formula  case  method  remark  initial-state Ga 1s binding-energy shift (relative to its element's mean in the defect-free film) [eV]  initial-state Ga 1s binding-energy shift (relative to the same atom without the defect) [eV]
InGaZnO<sub>4</sub> with an amorphous structure  Ga atom (bonded to 5 O; to 4 O without the defect; 3.34 Å from the defect) at an O vacancy holding two H (charge 0; as two H on metals; the missing O was bonded to 1 Ga and 2 Zn; nearest metals Zn at 1.5 Å, Zn at 2.7 Å, Zn at 2.8 Å, Zn at 3.5 Å and Ga at 3.5 Å)  r2SCAN  not checked against measurements; a learned potential made the glass; the structure isn't a minimum in HSE06; includes a lasting rearrangement of the glass; with the core hole its sign may differ  -0.06  -0.01